{"formula": "Li2TeO4 (lithium tellurate)", "sg": "No. 91", "case": "(100) surface plane", "xc": "band alignment in G0W0 (on r2SCAN's bands)", "ionisation potential of the most stable crystal face from one-shot GW [eV]": 8.48, "G0W0 electron affinity [eV]": 2.88}